First-principles data

formula  space group  system  functional  remark  result
monoclinic CuNbO3  C2/m  terbium incorporated on the copper sublattice, Wyckoff site 4g, x = 0, y = 0.15, z = 0, growth conditions minimizing the defect's E_form  r²SCAN with HSE06 band edges  further charges may be stable  defect formation energy of the +2 charge state for E_F at the valence band edge -0.71 eV
BaLaAgS3(001)  Cmcm  top layer half a plane of BaAgS, then S  r²SCAN+rVV10  -  computed surface band gap 1.87 eV
yttrium fluoride  P63/m  V_F defect  DD-RSH-CAM  further charges may be stable  donor level (+/0) above E_v 10.26 eV; donor ionization energy (+/0) 4.03 eV; acceptor ionization energy (0/−) 11.31 eV; acceptor level (0/−) below E_c 2.98 eV
Y6CrGe2S14(011)  P1  top layer S, then S and Y, from the bulk band edges  DFT-r2SCAN  -  E_vac − E_CBM 3.76 eV
lanthanum oxyorthosilicate  C2/c  V_O defect, site 8f at 0.02 0.09 0.89, in the growth that favours it most  r²SCAN with HSE06 band edges  further charges may be stable  defect formation energy of the +2 charge state for E_F at the valence band edge -6.59 eV; defect formation energy of the +1 charge state for E_F at the valence band edge -2.75 eV; defect formation energy of the 0 charge state for E_F at the valence band edge 2.12 eV; defect formation energy of the -1 charge state for E_F at the valence band edge 7.95 eV; defect formation energy of the -2 charge state for E_F at the valence band edge 14.03 eV
InGaZnO4  P2/m  Al on Ga's site next to Sn on In's site, an ordered alloy  DFT-r2SCAN  -  minimum energy found with respect to the nearest pair for charge +1 and defect–defect distance 4.9 Å 0.01 eV; minimum energy found with respect to the nearest pair for charge +1 and defect–defect distance 4.91 Å 0.01 eV
Bi6ZnO7(PO4)2  C2  -  DFT-r2SCAN  -  distance between the nearest phosphorus and oxygen atoms 1.52 Å; distance between the nearest zinc and oxygen atoms 1.87 Å; distance between the nearest bismuth and oxygen atoms 2.12 Å
alpha-Al2O3  R-3c  Ca on Al's site next to a vacancy of Al  PBE0  Ca_Al–v_Al(0) can rearrange into a lower defect; Ca_Al–v_Al(-1) can rearrange into a lower defect; Ca_Al–v_Al can rearrange into a lower defect  acceptor ionization energy (0/−) 2.02 eV
boron arsenide  -  interstitial hafnium (Hf_i) diffusion, zinc-blende, neutral charge state  DFT-HSE06  this method missed its lab check  3D migration barrier 2.29 eV
monoclinic zirconia  P21/c  La_Zr-Ca_Zr complex  DFT-HSE06  -  magnetic moment (q = -3) 0 Bohr magnetons
tetragonal yttrium oxyfluoride(100)  -  top layer half a plane of YOF, then YOF, from the bulk band edges  DFT-r2SCAN  -  ionization potential (IP) 5.67 eV
BaAlNbO5  C2/c  V_O defect, site 8f at 0.2 0.43 0.9  r²SCAN with HSE06 band edges  further charges may be stable  double donor level (2+/+) above E_v 3.71 eV; double donor level (2+/+) below E_c 0.78 eV
4H-silicon carbide  P63mc  Co_C defect, site 2a at 0 0 0.19  DD-RSH-CAM  further charges may be stable  free-to-bound emission linewidth at 300 K (hole capture in charge state +1) 0.52 eV
YBiO3(001)  Pnma  top layer 2 O, then O  DFT-r2SCAN  -  surface formation energy 0.90 J/m2
Mg2ZnO3  P-3m1  Li_Mg defect  r²SCAN with HSE06 band edges  further charges may be stable  number of unpaired electrons (q = 0) 1; number of unpaired electrons (q = -1) 0.00
CaMg3(CO3)4  R32  (11-23) surface, ending in O over 2 O and C and, on the other side, ending in O over 2 O, O and Ca  DFT-r2SCAN  -  averaged surface energy E_surf 0.77 J/m2; E − E_VBM of occupied surface states 0.81 eV; unoccupied surface-state depth (E_c − E_ss) 0.20 eV; average isotropic surface stress (positive = tensile) 0.7 N/m
germanium  -  N_Ge-Bi_Ge complex  DFT-HSE06  -  magnetic moment (q = 0) 0 Bohr magnetons
BiSb3Se6  P21/m  self-trapped hole polaron  r²SCAN+rVV10  no self-trapped carrier was found  polaron self-trapping energy 0.00 eV
Sc3AgAl3Si2(10-10)  P-62m  top layer Al, then Si  DFT-r2SCAN  -  work function φ 4.40 eV
Hg3ZrS2Cl6  P21/c  (11-1) surface, ending in Hg over Cl  r²SCAN+rVV10  -  computed surface band gap 2.02 eV
strontium indium sulfide  Fddd  V_In defect, site 32h at 0.09 0 0.95  r²SCAN+rVV10 with HSE06 band edges  further charges may be stable  number of unpaired electrons (q = +3) 0.00; number of unpaired electrons (q = +2) 1; number of unpaired electrons (q = +1) 0.00; number of unpaired electrons (q = -1) 0.00; number of unpaired electrons (q = -2) 1; number of unpaired electrons (q = -3) 0.00
Ga4Se3S  P63mc  V_S defect  r²SCAN+rVV10 with HSE06 band edges  -  free-to-bound emission linewidth at 300 K (hole capture in charge state -1) 0.37 eV
beta-TiPt(310)  -  top layer TiPt, then TiPt  DFT-r2SCAN  -  surface formation energy 1.66 J/m2
Mo15S19  P63/m  dilute limit of Si doping  DFT-r2SCAN  it replaces S; with a chemical potential of -1.47 eV for the replaced atom  solution energy relative to the elemental solute 0.85 eV
SrYAgS3  Pnma  S vacancy, site 4c at 0.12 0.25 0.87  r²SCAN with HSE06 band edges  further charges may be stable  zero-phonon transition energy for electron capture by the q = +2 defect 1.67 eV; Franck–Condon shift for electron capture at charge +2 0.64 eV; mean phonon energy ħω for electron capture at q = +2 19 meV; classical ΔE_b for nonradiative electron capture at charge +2 0.42 eV; emission peak energy for radiative electron capture in charge state +2 1.03 eV; emission FWHM at 300 K for electron capture in charge state +2 0.44 eV
CuInZrSe3  Cmcm  V_Zr defect  r²SCAN with HSE06 band edges  -  acceptor ionization energy (0/−) 0.00 eV; acceptor level (0/−) below E_c 0.79 eV; double acceptor level (−/2−) above E_v 0.00 eV; double acceptor level (−/2−) below E_c 0.78 eV; triple acceptor level (2−/3−) above E_v 0.01 eV; triple acceptor level (2−/3−) below E_c 0.78 eV
hafnium tetraiodide  C2/c  Nb_Hf defect, in the growth that favours it most  r²SCAN+rVV10 with HSE06 band edges  further charges may be stable  defect formation energy of the +1 charge state for E_F at the valence band edge 0.66 eV; defect formation energy of the 0 charge state for E_F at the valence band edge 1.62 eV; defect formation energy of the -1 charge state for E_F at the valence band edge 3.58 eV; defect formation energy of the -2 charge state for E_F at the valence band edge 6.60 eV
GaRuO4  P21/c  (11-1) surface, ending in O over GaRuO2  DFT-r2SCAN  -  scalar surface stress ½ Tr f (positive if tensile) 1.4 N/m
calcium hydroxychloride  P63mc  Mn_Ca defect  r²SCAN with HSE06 band edges  -  double donor level (2+/+) above E_v 1.18 eV; double donor level (2+/+) below E_c 5.71 eV; donor level (+/0) above E_v 2.15 eV; donor ionization energy (+/0) 4.74 eV; transition level (0/3−) above E_v 6.44 eV; transition level (0/3−) below E_c 0.45 eV
Ag2ZnSiTe4  I-4  (112) surface, ending in Te over 2 Te, from the bulk band edges  DFT-HSE06  -  E_vac − E_CBM 4.15 eV
Hg4TeSe2S(101)  I-42m  top layer half a plane of Te, then Hg  r²SCAN+rVV10  -  surface formation energy 0.37 J/m2
Cu3Ti-type Cu3Sn(010)  -  top layer CuSn, then 2 Cu  DFT-r2SCAN  -  work function φ 4.34 eV